crystal	symmetry	observed	theory	result
NaPdH2	R-3m, no. 166	-	r²SCAN	mass density 4.83 g cm⁻³; cohesive energy E_c 2.55 eV per atom; density of states at the Fermi energy 0.106 per eV per atom
NaAsSe2	Pm, no. 6	-	r²SCAN	mass density 4.14 g cm⁻³; energy relative to competing phases 27 meV atom⁻¹; cohesive energy E_c 2.88 eV per atom
AcPt2	P6/mmm	-	r²SCAN	mass density 13.89 g cm⁻³; cohesive energy E_c 6.08 eV per atom; density of states at the Fermi energy 1.078 per eV per atom
YSI	Pmmn, no. 59	YSI (hexagonal): density = 4.03 g/cm³ (X-ray density)	r2SCAN+D4	mass density 3.95 g cm⁻³
Ca2Hg	Pnma, no. 62	-	r²SCAN	mass density 4.98 g cm⁻³; energy relative to competing phases -13 meV atom⁻¹; cohesive energy E_c 1.99 eV per atom; density of states at the Fermi energy 0.80 per eV per atom
MgS2	Pnma	-	r²SCAN	mass density 2.47 g cm⁻³; cohesive energy E_c 3.57 eV per atom
Hg2CdSbF6	P-31m, no. 162	-	r2SCAN+rVV10	mass density 7.62 g cm⁻³; energy relative to competing phases 165 meV atom⁻¹; cohesive energy E_c 2.97 eV per atom; density of states at the Fermi energy 0.09 per eV per atom
LaAuSe2	Pbcm, no. 57	-	r²SCAN	mass density 8.10 g cm⁻³; cohesive energy E_c 4.59 eV per atom
Na4Ga3N3	P3m1, no. 156	-	r²SCAN	mass density 3.09 g cm⁻³; cohesive energy E_c 3.02 eV per atom; density of states at the Fermi energy 0.167 per eV per atom
WO3	P21/c, no. 14	WO3 (triclinic, P-1): density = 7.16 g/cm³, cohesive energy = 6.3084 eV per atom (0 K)	r²SCAN	mass density 7.25 g cm⁻³; cohesive energy E_c 6.44 eV per atom
Rb4(N3)3I	I4/mmm, no. 139	-	r2SCAN+rVV10	mass density 3.22 g cm⁻³; energy relative to competing phases 25 meV atom⁻¹; cohesive energy E_c 3.85 eV per atom
LaRu2AlGe	I4mm	-	r²SCAN	mass density 7.75 g cm⁻³; cohesive energy E_c 5.44 eV per atom; density of states at the Fermi energy 0.281 per eV per atom
Sr3BP3	P63/m, no. 176	-	r²SCAN	mass density 3.19 g cm⁻³; energy relative to competing phases 152 meV atom⁻¹; cohesive energy E_c 4.07 eV per atom
Li2ZrTeO6	R3, no. 146	-	r2SCAN+rVV10	mass density 5.14 g cm⁻³; energy relative to competing phases -5 meV atom⁻¹; cohesive energy E_c 5.24 eV per atom
CaCuAl	P-6m2, no. 187	-	r²SCAN	mass density 3.39 g cm⁻³; cohesive energy E_c 3.38 eV per atom; density of states at the Fermi energy 0.567 per eV per atom
Sr2UN3Br	P-6m2	-	r²SCAN	mass density 6.05 g cm⁻³; energy relative to competing phases -77 meV atom⁻¹; cohesive energy E_c 5.20 eV per atom
SrCd2Sb2	P-3m1	-	r²SCAN	mass density 6.00 g cm⁻³; energy relative to competing phases -66 meV atom⁻¹; cohesive energy E_c 2.46 eV per atom
InSbO3	R3m, no. 160	-	r²SCAN	mass density 5.99 g cm⁻³; energy relative to competing phases 78 meV atom⁻¹; cohesive energy E_c 4.24 eV per atom
Cd2ZnTe3	Imm2, no. 44	-	r2SCAN+rVV10	mass density 5.77 g cm⁻³; energy relative to competing phases 6 meV atom⁻¹; cohesive energy E_c 2.49 eV per atom
SrSnGeSe3S	Ama2	-	r²SCAN	mass density 4.65 g cm⁻³; energy relative to competing phases 6 meV atom⁻¹; cohesive energy E_c 3.76 eV per atom
SrNi2Ge	R-3m	-	r²SCAN	mass density 6.06 g cm⁻³; energy relative to competing phases 1 meV atom⁻¹; cohesive energy E_c 4.16 eV per atom; density of states at the Fermi energy 0.55 per eV per atom
RbAl3Te5	Cm	-	r2SCAN+rVV10	mass density 4.33 g cm⁻³; energy relative to competing phases 26 meV atom⁻¹; cohesive energy E_c 3.43 eV per atom
SrCa3Pd	Pm-3m, no. 221	-	PBEsol	mass density 2.86 g cm⁻³; density of states at the Fermi energy 0.68 per eV per atom
AgNbMoO6	Ima2, no. 46	-	r²SCAN	mass density 4.56 g cm⁻³; energy relative to competing phases 69 meV atom⁻¹; cohesive energy E_c 5.59 eV per atom